| Formula | Case | Functional | Remark | Result |
|---|---|---|---|---|
| amorphous HfO2 with 6.7 OH per nm² | F atom (bonded to Si, and to Hf of the surface) of intact adsorbed SiMe3F, coverage 0.84 per nm² | PBEsol ΔSCF on r2SCAN+rVV10 geometries | its lab check passed, but had no case like this; one small patch, and a learned potential made the glass | F 1s binding energy (referenced to the vacuum level of the adsorbate-free surface, calibrated to one measured line) 691.45 eV |
| Rh(111) with no preadsorbed species | band of the symmetric C-H stretch of CH3 bonded to O (one mode per cell) at the reacting site before the step OMe* + H* → MeOH (earlier: MeOH dissociates at a bond to H), 1.0 nm² per periodic cell | r2SCAN+rVV10 | such values missed their lab check in r2SCAN+rVV10 | harmonic vibrational frequency 2997 cm-1; anharmonic wavenumber estimated from a Morse potential 2866 cm-1; harmonic vibrational frequency upon H-to-D isotopic substitution 2142 cm-1 |
| tetragonal SrTiO3(001) with a TiO2 top layer, initially bare, after 5.0 HBr per nm² are adsorbed | removal of one surface atom as TiBr4(g), 1.21 nm² slab cell | HSE06//r2SCAN+rVV10 | not checked against measurements; a rebuilt layer, which a real surface needn't reach; an upper bound | ΔE_removal at the most favorable site found, with any ligands drawn from the surface 4.21 eV |
| Mo(CH2CHCHCH2)3* dissociation to Mo(CH2CHCHCH2)2(CH2CHCHCH)* + H* on CH2CHCHCH2/Mo(110) with 1.7 CH2CHCHCH2 species/nm² | slab cell with a surface area of 1.75 nm² | RPBE//rev-vdW-DF2 | the clean surface was searched harder than the layer | ΔETS relative to the clean surface (gas-phase reference for both) 3.34 eV |
| CH2CCHNCH adsorbed on the Al/Cu-terminated (101) surface of θ-CuAl2 | - | rev-vdW-DF2 | - | net Bader charge of the adsorbate -2.00 e; work function shift on adsorption at 1 adsorbate per 1.41 nm² -0.44 eV; upper end of the adsorbate's harmonic vibrational spectrum 3081 cm-1 |
| bare Ir(111) | band of the wag of CH2 bonded to C and Ir (mixed with the rock of CH3 bonded to C; 2 modes per cell) at the reacting site after the step ZnEt* → Zn* + Et* (earlier: ZnEt2 dissociates at its bond to Et), 1.0 nm² cell | rev-vdW-DF2 | such values missed their lab check in r2SCAN+rVV10; the product may have lower forms | intensity-weighted mean harmonic frequency 1127 cm-1 |
| YF3(010) carrying one additional YF3 formula unit | reaction Y(acac)3* → Y(acac)3(g) at the added Y atom (originally bonded to 6 F), 1.66 nm² slab cell | HSE06-D3(BJ)//r2SCAN+rVV10 | not checked against measurements | energy required for desorption of the etch product 2.32 eV |
| deprotonation of [Ce(C2O4)(H2O)6]²⁺ in water to give [Ce(C2O4)(OH)(H2O)5]⁺ and H⁺ | ligand, in any protonation state: oxalate | r2SCAN-D4/SMD//B3LYP-D4 with 12 explicit outer waters | the same calculation in ωB97M-V/SMD missed its lab check; the method's mean absolute error on like measurements is 2.6 log units | acid dissociation constant (pKa) at 25 °C 5.2 |